Computed values

With CCSD(T)//PBE0-D3(BJ), we obtain for the gas-phase reaction GaH2(OH) → GaH + H2O (remark: not checked against measurements) a reaction enthalpy at 298 K of 121.3 kJ/mol. With r2SCAN meta-GGA, we obtain for an O atom (bonded to 2 Ga and 2 Zn at 1.87 to 2.03 Å) in amorphous In-Ga-Zn oxide (In:Ga:Zn = 1:1:2) (defect-free, quenched sample 1) (remark: such values missed their lab check; a learned potential made the glass) a quadrupole coupling C_Q of ¹⁷O of 3.37 MHz and a field-gradient asymmetry η of 0.80. With HSE06 ΔSCF, we obtain for an O atom (bonded to 4 Hf at 2.14 to 2.33 Å; 3.1 Å into the amorphous HfO2 from the interface) in a stack of a-La2O3/a-HfO2 stack (remark: atoms' shifts narrowly missed their lab check; one small model of the interface; includes this model's interface dipole) a core-level O 1s binding-energy shift (relative to the mean line inside the amorphous La2O3) of 1.33 eV. With ωB97M-V//ωB97X-D3(BJ), we obtain for the gas-phase ion-pair dissociation e⁻ + SiF3Br → SiF3⁺ + Br⁻ + e⁻ (remark: not checked against measurements) a thermochemical threshold energy at 0 K of 10.02 eV. Calculations on CHC adsorbed at the Al-terminated γ-TiAl(110) surface with rev-vdW-DF2 yield a shortest bond from adsorbate C to surface Ti of 2.02 Å, a shortest bond from adsorbate C to surface Al of 2.05 Å, a C-C bond length within the adsorbate of 1.44 Å and a C-H bond length within the adsorbate of 1.10 Å. Calculations on Na adatom on free-standing 1H-WSe2 monolayer with a W monovacancy (adsorbed from above) with r2SCAN+rVV10 yield a Bader charge of Na of 0.89 e, a Hirshfeld moment of Na of 0.00 μB, a net spin moment of 1 μB and a shortest Na-Se distance of 2.80 Å. With DFT (PBEsol), we obtain for Ti substituting for Co at the coincidence interface of Si-terminated CoSi2(111) with β-Si3N4(0001) (1 solute per 0.49 nm², 4:1 surface unit cell match, twist angle 0°, Si3N4 strain -1.2% and -1.2%) (remark: not checked against measurements; an idealized interface, with no sites tried inside the Si3N4) a segregation energy from a substitutional site in bulk CoSi2 (negative if bound) (most stable site) of -0.42 eV. With HISS, we obtain for a Ti dopant on a Hf site in hafnia [Pca2_1, No. 29] (net magnetization 1 μB (q = -1), 2 μB (q = -2)) (remark: such values missed their lab check) a vertical emission energy if radiative (electron capture at charge -1) of 0.17 eV, a vertical photoionization energy (electron release from charge -2) of 2.29 eV, a vertical emission energy if radiative (hole capture at charge -2) of 4.68 eV and a vertical photoionization energy (hole release from charge -1) of 6.80 eV. With PBEsol ΔSCF on r2SCAN+rVV10 geometries, we obtain for a surface O atom (bonded to H and 2 Zr; 0.1 Å above the adsorbate-free surface's top heavy atom) beside reacted HF (split into F (on Zr) and H (on O)) on clean (-111) face of ZrO2 in the monoclinic phase (θ = 0.75 nm⁻²) (remark: its lab check passed, but had no case like this; other products may be lower) a core-level O 1s binding energy (from the vacuum level of the adsorbate-free surface, calibrated to one measured line) of 536.94 eV and a core-level O 1s binding-energy shift (relative to the substrate's own line) of 1.60 eV. With PBE0-D3(BJ)//ωB97X-D3(BJ), we obtain for dissociative electron ionisation of an isolated InBr molecule into In⁺, neutral Br and 2 outgoing electrons (remark: not checked against measurements) a thermochemical threshold energy at 0 K of 9.68 eV. Calculations on the reaction Cu* + HCOOH(g) → Cu(HCOO)* + H* (on O) at a top Cu atom (originally bonded to 3 O) on bare CuO(111) (1.39 nm² cell) with r2SCAN+rVV10 (remark: not checked against measurements; r2SCAN+rVV10 distorts this crystal's cell) yield a reaction energy of the ligand's uptake of -2.24 eV. Calculations on GaEt3 adsorbed on bare cubic TaN(100), distorted (coverage 0.65 per nm², intact) with r2SCAN+rVV10 (remark: this method missed its lab check; the thin slab distorts; the surface is metastable, as it has a lower form) yield an adsorption energy (negative if bound) of -1.96 eV. With r2SCAN+rVV10, we obtain for a free-standing (001) film of 12 cation layers cut from polar orthorhombic (Pca21) Hf0.5Zr0.5O2 (polar axis c, Hf and Zr in alternate planes, with 2 H2O taken up on each face and 1 × (H⁺ taken off on the positive face and H⁺ added on the negative face) per 26 Å² cell) (remark: not checked against measurements) an effective coordination number in cation layer 7 (counted from the polarization's positive face) of 6.8, an effective coordination number in cation layer 8 (counted from the polarization's positive face) of 6.8, an effective coordination number in cation layer 9 (counted from the polarization's positive face) of 6.8, an effective coordination number in cation layer 10 (counted from the polarization's positive face) of 6.8, an effective coordination number in cation layer 11 (counted from the polarization's positive face) of 6.7 and an effective coordination number in cation layer 12 (counted from the polarization's positive face) of 6.8. With HSE06 (relaxed in HSE06), we obtain for an O vacancy in amorphous In-Ga oxide (In:Ga = 3:1) (180-atom sample no. 5, Fermi level at the conduction band minimum, against ½O2) (remark: a learned potential made the glass; not checked against measurements) a formation energy at the most stable site (charge 0) of 2.26 eV. Calculations on bis(ethylcyclopentadienyl)ruthenium adsorbed on a full inhibitor layer of pivalic acid (bound by tBuCOOH + OH* → C5H9O2* + H2O; 2.8 per nm²) on amorphous SiO2 surface bearing 4.1 OH groups per nm² (surface cell area 1.45 nm²) with transition-state theory on r2SCAN+rVV10 (remark: not checked against measurements; one patch of a glass that a learned potential made; the slab has a lower form; with estimated vibrations) yield a Arrhenius activation energy of molecular desorption (250 °C) of 0.55 eV, a log10 of the prefactor of molecular desorption in s⁻¹ (250 °C) of 18.2, a log10 of the rate constant of molecular desorption in s⁻¹ (150 °C) of 11.7 and a log10 of the rate constant of molecular desorption in s⁻¹ (250 °C) of 12.9. With RPBE, we obtain for S substituting for Ni at the Σ5 (310)[001] symmetric tilt grain boundary in NiAl with the CsCl structure (0.78 nm² per solute atom) (remark: not checked against measurements; the solute relaxes over 1 Å off that site) a segregation energy from a substitutional site in bulk NiAl (negative if bound) (most stable site) of -1.54 eV. With r2SCAN with semicore states, we obtain for a Zn atom (bonded to 4 O at 1.93 to 2.09 Å) in a-InGaZnO4 model prepared by cooling at 270 K/ps (sample 8, generated by quenching, no defect introduced) (remark: such values missed their lab check; a learned potential made the glass) a quadrupole coupling C_Q of ⁶⁷Zn of 27.8 MHz. With DD-RSH-CAM, we obtain for a Zn dopant on a Ce site in cubic cerium dioxide (remark: r2SCAN misplaces the host's 4f levels; a charge may not be stable) a transition level above valence band (+4/+3) of 1.49 eV, a transition level below conduction band (+4/+3) of 3.64 eV, a transition level above valence band (+3/+2) of 1.68 eV, a transition level below conduction band (+3/+2) of 3.46 eV, a transition level above valence band (+2/+1) of 1.68 eV and a transition level below conduction band (+2/+1) of 3.45 eV. With HSE06 hybrid DFT, we obtain for a substitutional fluorine impurity (F_O) in an amorphous oxide of In and Zn in the atomic ratio 2:1 (O site originally coordinated by three In (2.09, 2.22, 2.25 Å) and one Zn (2.47 Å), E_F at the CBM, referenced to ½F2 and ½O2) (remark: a learned potential made the glass; not checked against measurements; one site in one model; includes a lasting rearrangement of the glass) a formation energy (charge +1) of -1.70 eV. With optB88-vdW//r2SCAN+rVV10, we obtain for the reaction [C5H7O2]* + MoO2Cl2 → Cl* + [C5H7O2]MoO2Cl* at a full inhibitor layer of acetylacetone (enol) (bound by Hacac → C5H7O2* + ½ H2; 2.7 per nm²) on bare Co(0001) surface (surface cell area 1.47 nm²) (remark: not checked against measurements; a structure isn't fully relaxed; from a constrained structure, not a true saddle; the adsorbed precursor is ionized, so this holds only at about one per cell) an activation barrier (from the adsorbed state) of 0.43 eV. Calculations on a C atom (bonded to O and Ru, and to 3 Ru of the surface; one of 3 alike) of intact adsorbed tricarbonyl(2,3-dimethylbutadiene)ruthenium on pristine Ru(0001) (θ = 0.99 nm⁻²) with r2SCAN ΔSCF on r2SCAN+rVV10 geometries (remark: its lab check passed, but had no case like this; at best metastable, as a reacted form is lower) yield a core-level C 1s binding energy (from the Fermi level, calibrated to one measured line) of 285.35 eV. Calculations on the lead impurity atom on the (100) facet of copper [Fm-3m, No. 225] (referenced to substitutional Pb on a mid-terrace Cu site in the topmost layer, unreconstructed stepped (9 -1 1) with 11.4 Å terraces and step edges parallel to [011], one Pb every 7.6 Å along the step direction) with DFT (PBEsol) (remark: not checked against measurements) yield a site energy (in place of a step-edge Cu atom) of -0.09 eV, a site energy (in place of a top-layer Cu atom at the step's foot) of 0.60 eV, a site energy (attached to the step as an adatom, with the extra Cu atom at the bulk's energy) of 0.00 eV and a site energy (as an adatom on the terrace, with the extra Cu atom at the bulk's energy) of 0.36 eV. Calculations on AlH(hfac)(ads) on Ir(111) (hfac: hexafluoroacetylacetonate) with optB88-vdW//rev-vdW-DF2 (remark: the same calculation in rev-vdW-DF2 missed its lab check; a bond is so stretched that an adsorbate may be little more than its pieces; some starts fell apart, so it may be short-lived) yield a formation energy (against Al(s), H2O(g), CH4(g), HF(g) and H2(g)) of 5.07 eV. With DFT-LDA, we obtain for tetragonal (P42/nmc) Hf0.5Zr0.5O2 with Ti on 6.25% of the cation sites (clamped to the polar phase's (001) plane at -1% biaxial strain, in its own lowest orientation, one quasi-random Hf15Zr15Ti2O64 cell) (remark: not checked against measurements) a theoretical band gap (counting any defect levels) of 3.38 eV. Calculations on F-atom loss on electron ionization of gaseous SeO2F (products: SeO2⁺ + F + 2 e⁻) with CCSD(T)//ωB97X-D3(BJ) (remark: not checked against measurements) yield a thermochemical threshold energy at 0 K of 13.42 eV. Calculations on the reaction F* + H* → HF(g) (recombinative desorption) at the two atoms of one dimer (Ge-F and Ge-H) on otherwise H-saturated Si(001)(2×1) (2.36 nm² supercell) with ωB97M-V//r2SCAN+rVV10 (remark: not checked against measurements) yield a reaction energy (to the separated products) of 1.93 eV, a reaction energy (to the adsorbed products, before desorption) of 1.59 eV and a desorption energy of the gaseous product of 0.34 eV. With ωB97X-D3(BJ), we obtain for an intermediate of the gas-phase ligand exchange BCl3 + Al(N(CH3)2)3 → BCl2N(CH3)2 + Al(N(CH3)2)2Cl (singlet, with both the old and the new bonds) a Al-Cl distance (bond that the reaction forms) of 2.30 Å and a Al-Cl Mayer bond order (bond that the reaction forms) of 0.64. Calculations on C15 CaPd2 [Fd-3m] (r2SCAN structure) with LAK yield a ballistic conductance per area (across the (001) plane) of 0.401 ×10¹⁵ S/m², a ballistic conductance per area (across the (110) plane) of 0.404 ×10¹⁵ S/m² and a ballistic conductance per area (across the (111) plane) of 0.401 ×10¹⁵ S/m². With rev-vdW-DF2, we obtain for *Rh(CO) → *Rh + *CO on Rh(111) (remark: this method missed its lab check) an activation barrier from the adsorbed reactant of 0.35 eV. Calculations on a B dopant on a C site in 3C-silicon carbide [F-43m, No. 216] (3C polytype, charge +1, spin 1, about C3v symmetry, nucleus: Si with 3 C at 1.86 to 1.88 Å and 1 B at 2.02 Å, 2.02 Å from the atom with the most spin, mean of 3 alike) with HSE06 hybrid DFT (remark: the ground state is unsure; the isotropic part lacks core polarization) yield a principal ²⁹Si hyperfine value (smallest in size) of 14.3 MHz, a principal ²⁹Si hyperfine value (middle in size) of 14.8 MHz and a principal ²⁹Si hyperfine value (largest in size) of -15.7 MHz. Calculations on a freestanding 1.74-nm-thick (111)-oriented thin film of cobalt disilicide [Fm-3m, No. 225] (17-atomic-layer slab with two Si-terminated surfaces, each cleaved 1.53 Å above the underlying Si layer) with PBEsol on rescaled r2SCAN geometries (remark: not checked against measurements) yield an excess energy over the bulk crystal (0 K, surplus atoms referred to diamond Si) of 0.172 eV/atom and an excess energy per nominal surface area (0 K, surplus atoms referred to diamond Si) of 1.92 J/m². With r2SCAN+rVV10, we obtain for the band of the antisymmetric deformation of CH3 bonded to N (mixed with the antisymmetric deformation of CH3 bonded to Si; 4 modes per cell) at the reacting site after the step SiMe3(NMe2) → SiMe3* + NMe2* on bare α-Al2O3(0001) (1.4 nm² cell) (remark: such values missed their lab check in r2SCAN+rVV10; the product may have lower forms) a harmonic wavenumber of the band's lowest mode of 1462 cm-1, a harmonic wavenumber of the band's highest mode of 1505 cm-1, a harmonic wavenumber (as seen by a field normal to the surface) of 1503 cm-1 and a harmonic wavenumber (as seen by a field parallel to the surface) of 1473 cm-1.